[BEEF-vdW on rev-vdW-DF2 geometries] bare Co(0001) surface, ordered monolayer of the carboxylic acid C9H18O2 (R-COOH → RCOO* + ½ H2, R = octyl), 4.76 molecules per square nanometre, with 1 in the computational cell (remark: not checked against measurements; uncertain by about 0.2 μB): coating-induced spin moment change of the ferromagnetic slab = 0.0 μB per molecule